Calculated properties

- Ru, (001) film, about 9 Å thick, with nickel in place of the outermost ruthenium: DFT-PBEsol mean nearest-neighbour distance 2.528 Å, thickness between the outermost atoms 7.040 Å, nearest-neighbour separation between a substitutional atom and the host film 2.493 Å
- MoGeSi(001) surface in Cmcm, No. 63, 11.6 Å thick layer: DFT-PBE mean nearest-neighbour distance 2.584 Å, slab thickness between the outermost nuclei 9.642 Å, minimum distance between any two atoms 2.546 Å
- Sc5InN6 (scandium indium nitride) in Cmmm, No. 65, (010) surface plane, 6.8 Å thick layer: DFT-PBE mean nearest-neighbour distance 2.216 Å, slab thickness between the outermost nuclei 4.733 Å, minimum distance between any two atoms 2.177 Å
- Nb4CoSi (niobium cobalt silicide) in P4/mcc, No. 124, (101) surface plane, 5.8 Å thick layer: DFT-PBEsol mean nearest-neighbour distance 2.499 Å, slab thickness between the outermost nuclei 4.234 Å, minimum distance between any two atoms 2.372 Å
- ordered CdSe0.5Te0.5(11-20) surface in R3m, No. 160, 8.9 Å thick layer: DFT-PBEsol mean nearest-neighbour distance 2.643 Å, slab thickness between the outermost nuclei 7.500 Å, minimum distance between any two atoms 2.586 Å
- Au3Cu intermetallic in Pm-3m, No. 221, (111) surface plane, 9.2 Å thick layer: DFT (r2SCAN) mean nearest-neighbour distance 2.767 Å, slab thickness between the outermost nuclei 7.013 Å, minimum distance between any two atoms 2.730 Å
- NiCu intermetallic in P-6m2, No. 187, (11-20) surface plane, 4.9 Å thick layer: DFT-PBEsol mean nearest-neighbour distance 2.381 Å, slab thickness between the outermost nuclei 3.624 Å, minimum distance between any two atoms 2.354 Å
- LuF3 (lutetium fluoride) in P-3m1, No. 164, (10-10) surface plane, 16.5 Å thick layer: DFT-PBEsol mean nearest-neighbour distance 2.152 Å, slab thickness between the outermost nuclei 15.36 Å, minimum distance between any two atoms 2.095 Å
- BiSbTe3 in P2/m, No. 10, sheet, 2 monolayers: PBE+D3(BJ) mean nearest-neighbour distance 3.039 Å, thickness between the outermost atoms 17.60 Å, average spacing between adjacent layers 10.09 Å
- rutile VO2(100) surface, 4.6 Å thick layer: DFT-PBEsol (remark: doubtful) mean nearest-neighbour distance 1.780 Å, slab thickness between the outermost nuclei 4.226 Å, minimum distance between any two atoms 1.776 Å
- PtSSe in P21/m, No. 11, sheet, 1L: r2SCAN+D3(BJ) mean nearest-neighbour distance 2.424 Å, thickness between the outermost atoms 2.666 Å, cell length a 3.603 Å, length of lattice vector b 6.245 Å
- Ga2TeSe in P3m1, sheet, 4 layers: PBE+D3(BJ) mean nearest-neighbour distance 2.513 Å, thickness between the outermost atoms 29.16 Å, average spacing between adjacent layers 8.086 Å
- ThCr2Si2-type BaRh2As2(101) surface, 11.5 Å thick layer: DFT (r2SCAN) mean nearest-neighbour distance 2.580 Å, slab thickness between the outermost nuclei 10.57 Å, minimum distance between any two atoms 2.350 Å
- SrScSn2Si2 (strontium scandium tin silicide) in Amm2, No. 38, (010) surface plane, 4.2 Å thick layer: DFT-PBEsol mean nearest-neighbour distance 2.815 Å, slab thickness between the outermost nuclei 3.460 Å, minimum distance between any two atoms 2.752 Å
- ordered Ge0.5Si0.5O2(100) surface in Pmn21, No. 31, 4.2 Å thick layer: DFT-PBEsol mean nearest-neighbour distance 1.702 Å, slab thickness between the outermost nuclei 4.858 Å, minimum distance between any two atoms 1.537 Å
- BiPd intermetallic in P63/mmc, No. 194, (11-20) surface plane, 6.4 Å thick layer: DFT-PBEsol mean nearest-neighbour distance 2.756 Å, slab thickness between the outermost nuclei 4.249 Å, minimum distance between any two atoms 2.720 Å
- Ga2Al3As3Sb2(11-20) surface in R3m, No. 160, 8.3 Å thick layer: DFT-PBEsol mean nearest-neighbour distance 2.508 Å, slab thickness between the outermost nuclei 7.332 Å, minimum distance between any two atoms 2.431 Å
- CsSi in Cmcm, (001) surface, 5.8 Å film: DFT-PBEsol mean nearest-neighbour distance 2.902 Å, slab thickness between the outermost nuclei 5.341 Å, minimum distance between any two atoms 2.213 Å
- TiSi (titanium silicide), (100) film, about 7 Å thick, with vanadium in place of the outermost titanium: DFT-PBEsol mean nearest-neighbour distance 2.533 Å, thickness between the outermost atoms 5.329 Å, nearest-neighbour separation between a substitutional atom and the host film 2.454 Å
- ZrO2 in Pca21, (100) surface, 10.5 Å film: DFT-PBEsol mean nearest-neighbour distance 2.027 Å, slab thickness between the outermost nuclei 9.787 Å, minimum distance between any two atoms 2.016 Å
- SnGeTeSe, sheet: DFT-PBEsol mean nearest-neighbour distance 2.672 Å, thickness between the outermost atoms 3.124 Å, cell length a 6.053 Å, length of lattice vector b 6.070 Å, average distance from Se to its 3 nearest neighbors 2.695 Å, average distance from Te to its 3 nearest neighbors 2.934 Å
- Hf3CN2(10-10) surface in P-3m1, No. 164, 5.6 Å thick layer: DFT-PBE mean nearest-neighbour distance 2.075 Å, slab thickness between the outermost nuclei 4.212 Å, minimum distance between any two atoms 2.026 Å
- ordered Hf0.25Zr0.75N(11-20) surface in P-6m2, No. 187, 7.9 Å thick layer: DFT-PBEsol mean nearest-neighbour distance 2.161 Å, slab thickness between the outermost nuclei 6.223 Å, minimum distance between any two atoms 2.066 Å
- ordered W0.2Mo0.8(100) surface in C2/m, No. 12, 19.4 Å thick layer: DFT-PBE mean nearest-neighbour distance 2.668 Å, slab thickness between the outermost nuclei 17.72 Å, minimum distance between any two atoms 2.548 Å
- rock salt CaSe(001) surface, 14.9 Å thick layer: DFT-PBE mean nearest-neighbour distance 2.946 Å, slab thickness between the outermost nuclei 12.01 Å, minimum distance between any two atoms 2.898 Å
- rock-salt PbTe in Fm-3m, (110) surface, 11.4 Å film: DFT-PBEsol mean nearest-neighbour distance 3.119 Å, slab thickness between the outermost nuclei 9.068 Å, minimum distance between any two atoms 3.067 Å
- cubic ZnS(110) surface, 5.7 Å thick layer: DFT-PBEsol mean nearest-neighbour distance 2.268 Å, slab thickness between the outermost nuclei 4.044 Å, minimum distance between any two atoms 2.245 Å
- GaAl4As3Sb2(11-20) surface in R3m, No. 160, 4.2 Å thick layer: DFT-PBE mean nearest-neighbour distance 2.472 Å, slab thickness between the outermost nuclei 2.993 Å, minimum distance between any two atoms 2.417 Å
- AlSb (aluminum antimonide) in F-43m, No. 216, (110) surface plane, 8.8 Å thick layer: DFT-PBE mean nearest-neighbour distance 2.683 Å, slab thickness between the outermost nuclei 7.188 Å, minimum distance between any two atoms 2.671 Å
- TaW2Mo2 intermetallic in I4/mmm, No. 139, (110) surface plane, 9.0 Å thick layer: DFT-PBE mean nearest-neighbour distance 2.673 Å, slab thickness between the outermost nuclei 6.793 Å, minimum distance between any two atoms 2.649 Å
- Al3As2Sb(11-20) surface in P3m1, No. 156, 4.1 Å thick layer: DFT-PBEsol mean nearest-neighbour distance 2.444 Å, slab thickness between the outermost nuclei 2.977 Å, minimum distance between any two atoms 2.402 Å
- Al2GaAs3 (aluminum gallium arsenide) in Imm2, No. 44, (010) surface plane, 6.1 Å thick layer: DFT (r2SCAN) mean nearest-neighbour distance 2.439 Å, slab thickness between the outermost nuclei 4.469 Å, minimum distance between any two atoms 2.422 Å